Computed values

| Crystal | Space group | Case | Functional | Remark | Result |
|---|---|---|---|---|---|
| tetragonal Co₃Ta | I4/mmm | - | HSE06 | - | net spin moment 0.9 μB per atom |
| orthorhombic Al₃PtRhRu | Amm2 | (010) facet, 6.2 Å film | HSEsol | doubtful: it includes the strain energy of another functional's geometry | surface formation energy 2.4 J m⁻² |